## wurtzite GaN [P63mc], Ge on Ga's site next to a vacancy of Ga, charge -1, spin 1/2, about Cs symmetry, nucleus: Ga with 4 N at 1.92 to 1.97 Å, 1.92 Å from the atom with the most spin
DD-PBE0 on HSE06 geometries results
quadrupole coupling eQVzz/h of ⁶⁹Ga: 14.0 MHz
net spin on the atom (in its Voronoi cell): -0.004 electrons

## beta-gallium oxide, missing Ga atom (v_Ga), charge +2, spin 3/2, on the Ga site with 4 O at a mean 1.84 Å, about C1 symmetry, nucleus: Ga with 6 O at 1.92 to 2.09 Å, 2.0 Å from the atom with the most spin
HSE results
remark: a lower, rearranged state exists; the state is in doubt; the ground state is unsure
quadrupole coupling eQVzz/h of ⁶⁹Ga: 12.2 MHz
field-gradient asymmetry η: 0.16
net spin on the atom (in its Voronoi cell): -0.007 electrons
net s spin on the atom (in its PAW sphere): -0.005 electrons
net p spin on the atom (in its PAW sphere): -0.008 electrons

## IGZO [P2/m], Zn–Al defect pair (Zn_Ga–Al_Ga), Ga and Zn ordered in rows, charge 0, spin 1/2, about Cs symmetry, nucleus: Ga with 5 O at 1.88 to 2.19 Å, 4.06 Å from the atom with the most spin, mean of 2 alike
r²SCAN on HSE06 geometries results
quadrupole coupling eQVzz/h of ⁶⁹Ga: 11.1 MHz
net spin on the atom (in its Voronoi cell): 0.000 electrons